First-principles data

Within r²SCAN+rVV10, a MgSn6Ge7Te14(3-1-24) slab (R3, #146) is found to have an E_surf of 0.37 J m⁻².
GdAgTi2O6 (Pmc21, #26) was studied in r²SCAN, where its total magnetic moment per atom equals 0.00 Bohr magnetons per atom.
RaZrSe3 (P63/mmc, #194) was studied in r²SCAN with spin-orbit coupling, where its energy gap at the r²SCAN level with spin–orbit interaction equals 0.00 eV.
tungstia (WO3) (Pc, #7) was studied in HSE, where its total magnetic moment per atom equals 0.00 Bohr magnetons per atom.